Relaxed structures from a DFT study of Be on Al's site at the threading screw (c-type) dislocation in AlN (P63mc)

They can include metastable forms and reference structures, such as a clean host or a free molecule. Learned potentials proposed many of the starting structures, and made any amorphous part.

The defect in the dipole's cell (Al335BeN336, charge +1), relaxed in r2SCAN:
672
Lattice="17.0646 -18.8737 2.4891 20.2065 18.8737 -2.4891 0 0 9.9566" pbc="T T T"
N 17.374 11.679 -1.353
N 26.643 11.676 -1.411
N 15.845 14.343 -1.382
N 20.455 11.697 -1.218
N 23.55 11.694 -1.237
N 18.901 14.414 -1.134
N 22.001 14.407 -1.067
Al 14.23 9.89 -1.036
Al 26.671 9.877 -0.859
Al 15.797 12.552 -0.864
Al 15.799 7.223 -0.828
Al 17.349 9.888 -0.779
N 20.435 17.116 -0.83
Al 25.114 7.193 -0.719
Al 20.45 9.892 -0.658
Al 23.559 9.891 -0.684
Al 25.117 12.579 -0.676
Al 18.897 7.193 -0.644
Al 22.004 7.194 -0.606
Al 18.895 12.592 -0.647
Al 22.005 12.588 -0.585
Al 17.335 15.286 -0.567
Al 17.347 4.504 -0.55
Al 23.566 4.5 -0.48
Al 20.451 4.499 -0.447
Al 20.448 15.284 -0.42
Al 18.907 1.808 -0.215
Al 22.02 1.808 -0.191
N 31.017 1.736 -0.084
N 4.908 4.514 -0.118
Al 1.787 0.888 0.067
Al 4.889 0.888 0.076
Al 35.931 0.881 0.104
N 7.977 4.621 0.089
Al 14.126 -0.928 0.205
Al 23.564 -0.875 0.156
Al 7.934 0.932 0.242
Al 32.704 0.914 0.197
N 9.33 2.078 0.166
N 32.771 4.454 0.212
Al 26.679 -0.895 0.323
N 9.596 7.215 0.396
Al 15.772 -3.584 0.501
Al 6.449 3.601 0.471
N 11.155 9.901 0.537
N 11.068 -4.508 0.604
Al 25.089 -3.574 0.554
N 11.157 4.507 0.584
N 29.781 -4.5 0.656
Al 11.06 1.499 0.669
N 29.692 4.46 0.739
Al 12.669 -3.535 0.828
Al 7.977 6.355 0.801
N 12.708 7.207 0.754
Al 26.622 -6.303 0.891
Al 28.124 -3.682 0.941
Al 31.271 3.445 0.923
Al 9.444 3.775 0.875
N 28.188 7.177 0.912
N 14.258 9.899 0.865
N 31.449 -1.927 0.95
Al 29.737 -1.465 0.994
N 12.872 1.96 1.039
N 26.635 9.87 1.041
N 15.81 12.599 1.034
N 7.976 -4.49 1.056
N 14.281 4.553 1.097
N 15.816 7.21 1.073
N 17.361 9.899 1.121
Al 11.132 -6.291 1.185
N 9.558 -1.74 1.219
N 26.622 4.485 1.194
Al 11.116 6.306 1.161
N 25.082 7.186 1.178
N 20.449 9.897 1.243
N 23.541 9.895 1.217
N 25.091 12.594 1.226
Al 9.574 -8.999 1.333
Al 29.739 -6.3 1.256
N 4.897 -4.476 1.34
Al 29.778 6.263 1.312
N 18.901 7.183 1.257
N 21.993 7.185 1.296
Al 12.672 8.999 1.309
N 18.904 12.611 1.253
N 21.997 12.604 1.315
N 17.355 15.322 1.329
N 17.347 4.472 1.35
N 23.542 4.477 1.421
Al 31.337 -3.674 1.528
Al 9.565 -3.622 1.511
N 6.423 -1.774 1.52
N 28.15 1.756 1.464
N 20.444 4.473 1.454
Al 28.223 8.976 1.486
Al 14.229 11.685 1.45
N 20.45 15.31 1.479
Al 8.017 -6.303 1.556
N 34.377 -1.73 1.558
N 15.773 1.746 1.586
N 25.071 1.776 1.639
Al 12.702 3.68 1.557
Al 14.234 6.344 1.572
Al 15.787 9.005 1.612
N 3.34 -1.766 1.652
N 18.886 1.767 1.686
N 21.993 1.771 1.711
Al 28.194 3.656 1.718
Al 26.656 6.309 1.682
Al 25.102 8.987 1.735
Al 17.343 11.686 1.726
Al 26.652 11.65 1.671
Al 15.787 14.374 1.694
Al 17.333 6.296 1.815
Al 18.892 8.989 1.796
Al 21.998 8.993 1.841
Al 23.552 11.686 1.841
Al 6.466 -3.609 1.911
Al 15.771 3.605 1.919
Al 20.441 6.294 1.925
Al 23.548 6.3 1.889
Al 20.445 11.69 1.859
Al 18.888 14.387 1.943
N 17.314 -0.933 2.002
N 20.446 -0.923 2.004
N 1.784 0.93 1.968
N 4.892 0.934 1.982
N 35.922 0.94 1.998
Al 25.098 3.619 2.023
Al 22 14.383 2.01
Al 3.354 -3.597 2.061
N 14.103 -0.979 2.125
N 23.573 -0.921 2.06
N 7.938 0.943 2.106
N 32.686 1.026 2.116
Al 18.882 3.6 2.089
Al 21.99 3.604 2.12
Al 7.879 -0.884 2.217
N 26.692 -0.935 2.21
Al 32.812 -0.884 2.184
Al 10.671 -0.722 2.199
Al 14.137 0.944 2.191
Al 20.441 17.075 2.247
N 18.856 -14.375 2.32
N 18.88 -3.611 2.272
N 22.002 -3.604 2.297
Al 4.887 -0.907 2.322
Al 35.947 -0.901 2.332
Al 17.318 0.908 2.346
N 15.721 -14.383 2.412
N 20.434 -6.29 2.448
N 15.757 -3.622 2.397
Al 1.79 -0.904 2.352
Al 29.253 0.684 2.391
Al 20.432 0.911 2.392
Al 23.524 0.919 2.407
Al 26.518 0.908 2.371
N 10.967 0.996 2.428
N 6.468 3.627 2.377
N 17.303 -11.693 2.511
N 20.421 -11.674 2.48
N 18.87 -8.989 2.522
N 17.318 -6.304 2.498
N 23.554 -6.285 2.547
N 25.12 -3.601 2.456
N 23.522 -11.635 2.6
N 15.756 -9.014 2.635
N 21.982 -8.968 2.555
N 14.176 -11.703 2.695
N 25.104 -8.976 2.734
N 14.207 -6.347 2.697
N 12.64 -3.687 2.733
Al 15.747 -1.771 2.736
Al 18.879 -1.782 2.679
Al 21.998 -1.778 2.708
N 29.704 -1.017 2.718
Al 3.345 1.786 2.658
Al 34.37 1.782 2.742
N 9.55 3.701 2.734
N 8.023 6.334 2.701
Al 20.414 -15.291 2.842
N 26.661 -6.294 2.792
N 28.203 -3.63 2.832
Al 25.112 -1.772 2.837
Al 6.428 1.79 2.764
N 31.256 3.638 2.842
Al 17.304 -15.294 2.858
N 12.636 -9.005 2.894
Al 20.436 -4.474 2.926
Al 14.189 -15.304 3.026
Al 18.871 -12.596 3.026
N 11.065 -11.699 3.014
Al 17.331 -4.482 2.975
Al 23.542 -4.471 3.021
Al 9.488 1.853 3.038
Al 4.903 4.491 2.957
Al 15.764 -12.604 3.131
Al 21.969 -12.58 3.073
Al 17.329 -9.903 3.144
Al 20.427 -9.883 3.107
Al 18.883 -7.184 3.076
Al 21.981 -7.169 3.105
N 11.084 -6.309 3.086
N 11.156 6.282 3.063
Al 23.517 -9.86 3.221
N 9.533 -9 3.232
Al 15.788 -7.214 3.198
N 29.779 -6.278 3.153
Al 14.244 -4.544 3.181
Al 7.974 4.528 3.219
N 29.73 6.287 3.213
N 12.707 8.977 3.21
Al 14.221 -9.909 3.329
Al 25.08 -7.181 3.282
Al 26.62 -4.499 3.298
Al 12.728 -1.962 3.318
Al 28.177 -1.839 3.29
Al 32.872 4.512 3.259
N 14.265 11.672 3.349
Al 12.651 -12.621 3.385
N 9.424 -3.728 3.381
N 31.333 -3.544 3.426
N 28.19 8.981 3.387
Al 26.633 -9.871 3.47
Al 12.678 -7.211 3.483
N 7.957 -6.335 3.457
Al 31.326 1.936 3.451
N 12.67 3.525 3.455
N 14.249 6.275 3.467
Al 9.563 7.198 3.467
N 15.809 8.977 3.51
Al 11.12 -9.909 3.636
Al 28.188 -7.183 3.581
N 28.073 3.725 3.57
N 26.606 6.329 3.582
N 25.079 8.994 3.635
Al 11.122 9.891 3.617
N 17.37 11.674 3.624
N 26.633 11.667 3.573
N 15.846 14.351 3.585
Al 11.101 -4.518 3.669
Al 29.738 -4.5 3.733
Al 11.072 4.499 3.681
N 17.349 6.269 3.714
N 18.906 8.975 3.696
N 21.996 8.986 3.742
N 23.546 11.7 3.742
Al 9.567 -7.214 3.845
N 6.427 -3.577 3.821
N 10.966 -1.377 3.797
N 15.788 3.562 3.81
Al 29.752 4.519 3.822
N 20.445 6.273 3.825
N 23.534 6.281 3.791
Al 12.661 7.192 3.844
N 20.454 11.694 3.76
N 18.91 14.4 3.845
N 29.579 1.346 3.947
N 25.073 3.585 3.929
Al 14.226 9.881 3.945
N 22.005 14.408 3.912
N 3.338 -3.57 3.961
N 18.889 3.572 3.987
N 21.986 3.574 4.02
Al 28.217 7.202 3.985
N 7.903 -0.868 4.064
N 32.832 -0.824 4.073
N 14.13 0.866 4.106
Al 26.661 9.877 4.123
Al 15.796 12.556 4.108
N 20.457 17.112 4.148
Al 7.966 -4.596 4.171
Al 9.287 -2.056 4.202
Al 31.249 -1.818 4.223
N 4.878 -0.874 4.222
N 35.956 -0.866 4.225
N 17.315 0.875 4.24
N 26.567 0.894 4.227
Al 14.197 4.487 4.15
Al 15.775 7.19 4.15
Al 17.34 9.879 4.199
N 1.79 -0.874 4.251
N 20.435 0.882 4.291
N 23.53 0.886 4.307
Al 12.464 1.767 4.263
Al 26.603 4.601 4.306
Al 18.884 7.188 4.333
Al 25.087 7.223 4.264
Al 20.444 9.891 4.321
Al 23.549 9.9 4.296
Al 18.896 12.584 4.332
Al 25.115 12.584 4.303
Al 4.898 -4.501 4.418
Al 27.961 2.069 4.415
Al 17.314 4.493 4.426
Al 21.99 7.199 4.374
Al 22.003 12.591 4.394
Al 17.346 15.269 4.411
Al 20.431 4.499 4.531
Al 23.533 4.511 4.5
N 15.814 -1.827 4.632
N 18.908 -1.809 4.579
N 22.029 -1.802 4.608
Al 34.375 -1.796 4.614
N 3.377 1.815 4.558
Al 15.71 1.801 4.605
N 34.445 1.841 4.63
Al 20.453 15.281 4.559
N 20.419 -15.256 4.743
Al 3.342 -1.804 4.736
Al 6.429 -1.807 4.655
N 25.185 -1.789 4.738
N 6.514 1.814 4.666
N 17.3 -15.256 4.757
N 20.456 -4.491 4.828
Al 18.864 1.807 4.756
Al 21.977 1.813 4.797
Al 25.059 1.83 4.77
N 14.175 -15.246 4.917
N 18.873 -12.575 4.926
N 17.34 -4.509 4.875
N 23.585 -4.482 4.923
N 9.695 1.862 4.895
N 4.936 4.506 4.861
N 15.753 -12.577 5.03
N 21.986 -12.562 4.974
N 17.328 -9.898 5.044
N 20.439 -9.877 5.008
N 18.89 -7.192 4.977
N 22.006 -7.175 5.006
Al 1.818 0.89 5.045
N 23.548 -9.862 5.121
N 15.789 -7.235 5.097
N 14.27 -4.62 5.078
Al 17.355 -0.884 5.074
Al 20.455 -0.882 5.08
Al 23.573 -0.875 5.134
Al 4.932 0.885 5.066
Al 35.998 0.893 5.065
N 8.056 4.522 5.111
Al 17.299 -17.087 5.153
N 14.204 -9.893 5.228
N 25.123 -7.181 5.181
N 26.706 -4.488 5.191
N 12.916 -2.078 5.152
N 28.392 -1.781 5.168
Al 14.31 -0.931 5.23
Al 8.126 0.927 5.172
N 32.87 4.57 5.159
N 12.635 -12.565 5.278
Al 26.732 -0.862 5.319
Al 32.99 0.929 5.263
N 31.506 1.989 5.3
Al 18.867 -14.393 5.396
N 26.668 -9.88 5.369
N 12.649 -7.215 5.386
Al 18.895 -3.578 5.351
Al 22.003 -3.572 5.376
N 9.61 7.205 5.365
Al 15.76 -14.396 5.49
N 11.088 -9.901 5.536
N 28.231 -7.196 5.479
Al 20.439 -6.273 5.526
Al 15.796 -3.599 5.463
Al 25.115 -3.562 5.544
Al 6.476 3.585 5.466
N 11.156 9.897 5.516
Al 17.327 -11.699 5.588
Al 20.424 -11.683 5.557
Al 18.883 -8.985 5.598
Al 21.979 -8.968 5.635
Al 17.341 -6.29 5.572
Al 23.545 -6.267 5.627
N 11.089 -4.507 5.569
N 29.809 -4.52 5.623
N 11.179 4.505 5.575
Al 23.514 -11.661 5.687
Al 15.791 -9.012 5.714
N 9.537 -7.207 5.746
Al 11.185 -1.502 5.65
N 29.735 4.507 5.708
N 12.705 7.197 5.741
Al 14.223 -11.691 5.767
Al 25.085 -8.974 5.813
Al 14.268 -6.354 5.789
Al 29.845 1.182 5.767
Al 9.578 3.532 5.798
Al 8.018 6.3 5.772
N 14.258 9.893 5.844
Al 26.647 -6.276 5.871
Al 12.801 -3.775 5.863
Al 28.229 -3.553 5.901
N 28.19 7.197 5.887
Al 12.677 -9.003 5.971
N 9.373 -1.961 6.016
Al 31.408 3.705 5.961
N 14.269 4.487 6.033
N 15.81 7.191 6.046
N 26.645 9.894 6.023
N 15.821 12.581 6.008
Al 11.122 -11.687 6.099
N 7.964 -4.553 6.076
N 31.415 -1.885 6.085
N 17.362 9.889 6.097
Al 11.13 -6.306 6.15
Al 29.74 -6.298 6.237
N 12.685 1.737 6.201
N 26.643 4.513 6.207
Al 11.113 6.287 6.152
N 18.902 7.181 6.234
N 25.089 7.197 6.164
N 20.451 9.896 6.223
N 23.545 9.901 6.197
N 18.908 12.606 6.234
N 25.102 12.606 6.203
Al 9.574 -8.996 6.309
N 4.897 -4.469 6.318
N 28.163 1.869 6.257
N 17.348 4.476 6.329
Al 29.782 6.297 6.287
N 21.997 7.186 6.275
Al 12.673 8.992 6.288
N 22.002 12.607 6.295
N 17.359 15.315 6.315
N 20.451 4.473 6.433
N 23.552 4.475 6.4
Al 14.231 11.681 6.422
Al 9.542 -3.68 6.537
Al 31.322 -3.671 6.501
N 34.438 -1.771 6.508
Be 30.067 -1.19 6.52
N 15.822 1.774 6.51
Al 12.681 3.618 6.488
Al 14.229 6.301 6.526
Al 28.228 8.992 6.466
N 20.456 15.309 6.458
Al 8.01 -6.342 6.558
N 3.36 -1.762 6.638
N 6.473 -1.745 6.552
Al 15.785 8.992 6.585
Al 26.674 11.685 6.65
N 18.905 1.771 6.658
N 22.015 1.772 6.697
N 25.139 1.768 6.666
Al 28.237 3.65 6.679
Al 26.668 6.327 6.678
Al 25.11 9.001 6.716
Al 17.348 11.675 6.703
Al 15.801 14.346 6.674
Al 17.334 6.296 6.793
Al 18.895 8.987 6.774
Al 22.002 8.994 6.82
Al 20.45 11.69 6.838
Al 23.562 11.694 6.819
Al 6.472 -3.602 6.89
N 1.822 0.931 6.946
Al 15.778 3.609 6.896
Al 20.445 6.294 6.904
Al 23.555 6.301 6.868
Al 18.893 14.386 6.921
N 17.328 -17.054 7.049
Al 3.359 -3.594 7.044
N 17.355 -0.931 6.981
N 20.462 -0.922 6.982
N 23.581 -0.92 7.031
N 4.941 0.936 6.961
N 36.004 0.939 6.967
Al 25.118 3.62 7.006
Al 22.009 14.386 6.988
N 14.307 -0.944 7.096
Al 32.909 -0.914 7.138
N 33.025 0.92 7.099
N 8.149 0.98 7.093
Al 18.89 3.602 7.063
Al 22.002 3.605 7.102
Al 8.107 -0.942 7.161
N 26.712 -0.899 7.2
Al 11.579 0.713 7.183
Al 14.368 0.883 7.204
Al 20.448 17.076 7.223
N 18.876 -14.372 7.298
N 18.893 -3.611 7.252
N 22.01 -3.603 7.276
Al 1.809 -0.903 7.332
Al 4.926 -0.905 7.306
Al 35.971 -0.903 7.305
N 30.257 0.283 7.319
Al 17.357 0.91 7.321
Al 26.756 0.983 7.323
N 15.756 -14.367 7.391
N 20.442 -6.292 7.427
N 15.779 -3.625 7.369
N 25.128 -3.587 7.44
N 11.276 -1.003 7.413
Al 20.453 0.912 7.37
Al 23.573 0.919 7.383
N 6.492 3.624 7.362
N 17.318 -11.686 7.489
N 20.435 -11.677 7.459
N 18.879 -8.99 7.5
N 21.993 -8.976 7.535
N 17.328 -6.306 7.474
N 23.56 -6.284 7.527
N 23.548 -11.664 7.584
N 15.767 -9.002 7.615
Al 3.376 1.787 7.633
N 14.204 -11.667 7.669
N 25.111 -8.978 7.712
N 14.223 -6.332 7.69
N 12.696 -3.702 7.722
Al 18.902 -1.781 7.662
Al 22.01 -1.775 7.685
Al 6.503 1.773 7.7
N 9.608 3.685 7.704
N 8.037 6.345 7.664
Al 17.328 -15.29 7.838
Al 20.434 -15.291 7.82
N 26.671 -6.287 7.766
N 28.241 -3.583 7.792
Al 15.817 -1.788 7.757
Al 25.124 -1.748 7.798
Al 34.481 1.776 7.774
N 31.301 3.553 7.813
N 12.642 -8.991 7.872
Al 20.445 -4.476 7.905
Al 4.916 4.485 7.939
Al 14.228 -15.28 7.997
Al 18.882 -12.594 8.005
N 11.084 -11.675 8.002
Al 17.344 -4.488 7.95
Al 23.55 -4.467 7.997
Al 12.757 -1.856 8.028
Al 31.407 1.653 7.986
Al 15.779 -12.591 8.106
Al 21.982 -12.588 8.055
Al 17.337 -9.898 8.124
Al 20.434 -9.885 8.086
Al 18.889 -7.185 8.054
Al 21.988 -7.173 8.083
N 11.088 -6.283 8.052
N 29.775 -6.28 8.139
Al 8.003 4.542 8.149
N 11.161 6.305 8.054
Al 23.531 -9.875 8.198
N 9.538 -8.978 8.211
Al 15.799 -7.207 8.185
Al 14.272 -4.528 8.209
Al 26.647 -4.477 8.237
Al 28.178 -1.759 8.169
N 29.843 -0.891 8.17
N 29.739 6.238 8.189
N 12.71 8.992 8.187
Al 14.233 -9.888 8.31
Al 25.088 -7.178 8.254
Al 9.52 1.961 8.29
Al 32.88 4.449 8.271
N 14.266 11.681 8.322
Al 12.693 -12.562 8.374
Al 26.635 -9.882 8.447
N 31.356 -3.628 8.391
N 9.574 -3.527 8.436
N 12.824 3.724 8.358
N 14.29 6.331 8.427
N 28.197 8.964 8.366
Al 12.682 -7.197 8.457
N 7.996 -6.276 8.454
Al 9.566 7.204 8.45
N 15.82 8.998 8.485
Al 11.125 -9.889 8.617
Al 28.186 -7.185 8.559
N 28.209 3.504 8.583
Al 11.145 4.515 8.641
N 26.648 6.266 8.573
N 25.095 8.978 8.614
Al 11.121 9.893 8.594
Al 11.172 -4.5 8.667
Al 29.736 -4.495 8.703
N 17.363 6.279 8.696
N 18.912 8.978 8.675
N 22.002 8.983 8.72
Al 9.584 -7.192 8.836
N 6.456 -3.562 8.782
N 11.284 1.374 8.776
N 15.821 3.577 8.806
Al 29.826 4.453 8.796
N 20.457 6.273 8.804
N 23.549 6.271 8.767
Al 12.678 7.209 8.81
N 3.353 -3.568 8.943
N 25.109 3.567 8.899
Al 31.396 -1.877 9.042
N 32.894 -0.85 9.014
N 18.912 3.573 8.963
N 22.01 3.573 9
Al 28.236 7.178 8.972
Al 8.044 -4.488 9.13
N 8.112 -0.864 9.076
N 14.348 0.867 9.052
Al 14.28 4.595 9.149
Al 9.77 -1.769 9.238
N 1.802 -0.875 9.231
N 4.927 -0.873 9.199
N 35.961 -0.87 9.207
N 17.375 0.877 9.221
N 26.787 0.887 9.236
Al 12.962 2.054 9.184
N 20.469 0.881 9.269
N 23.592 0.88 9.278
Al 26.685 4.499 9.263
Al 4.926 -4.489 9.393
N 3.34 1.815 9.533
Al 6.529 -1.799 9.573
N 18.887 -1.807 9.564
N 22.02 -1.8 9.588
Al 34.385 -1.789 9.605
N 6.433 1.829 9.596
Al 15.819 1.808 9.646
Al 28.326 1.874 9.565
N 17.319 -15.256 9.739
N 20.435 -15.255 9.72
Al 3.37 -1.8 9.706
N 15.741 -1.812 9.659
N 25.154 -1.794 9.704
Al 25.161 1.813 9.695
N 34.324 1.801 9.679
N 20.444 -4.49 9.806
N 14.207 -15.262 9.899
N 18.876 -12.571 9.905
N 17.316 -4.501 9.854
N 23.566 -4.487 9.899
N 12.559 -1.863 9.885
N 15.757 -12.575 10.006
N 21.991 -12.567 9.955
N 17.32 -9.889 10.025
N 20.435 -9.876 9.987
N 18.88 -7.188 9.956
N 21.997 -7.176 9.983
Al 17.338 -17.088 10.136
N 23.545 -9.865 10.096
N 15.764 -7.208 10.083
N 14.193 -4.524 10.1
N 26.655 -4.534 10.14
N 28.22 -1.928 10.075
Al 17.322 -0.882 10.063
Al 20.445 -0.882 10.059
N 14.197 -9.898 10.211
N 25.107 -7.194 10.155
N 12.64 -12.605 10.277
N 26.666 -9.877 10.348
Al 18.881 -3.578 10.329
Al 18.879 -14.39 10.375
N 12.634 -7.209 10.356
Al 21.99 -3.572 10.353
Al 15.773 -14.392 10.466
Al 20.427 -11.684 10.535
N 11.086 -9.911 10.516
N 28.223 -7.192 10.46
Al 20.432 -6.272 10.504
Al 17.326 -11.694 10.566
Al 18.879 -8.983 10.577
Al 21.976 -8.969 10.611
Al 17.329 -6.283 10.555
Al 23.535 -6.272 10.602
Al 23.519 -11.663 10.656
Al 15.778 -8.999 10.694
N 9.54 -7.204 10.733
Al 14.222 -11.702 10.753
Al 25.078 -8.98 10.789
Al 14.227 -6.303 10.762
Al 12.672 -8.999 10.95
Al 11.123 -11.706 11.074
N 17.279 -17.064 12.039
